According to r2SCAN+rVV10, a free-standing (-111) slab of monoclinic (P21/c) Hf0.5Zr0.5O2 with 6 cation layers (Hf and Zr in alternate planes, with 2 H2O taken up on each face, doped with 2 La for Hf and 1 O vacancy per 44 Å² cell, dopants in the middle layers) (remark: not checked against measurements) has a solution energy E_sol of La from hexagonal La2O3, with release of monoclinic HfO2 of 0.961 eV per La.
At the r2SCAN+rVV10 level, a free-standing (001) film of 6 cation layers cut from monoclinic (P21/c) ZrO2 (2×1 cell, bare, doped with 1 La for Zr and 1 F for O per 54 Å² cell, dopants in the outermost cation layer) (remark: not checked against measurements) shows a La substitution energy, hexagonal La2O3 and HF consumed and monoclinic ZrO2 and H2O produced of -2.590 eV per La and a doping-induced shift of the dopant-side vacuum level relative to the far-side vacuum level of -1.46 eV.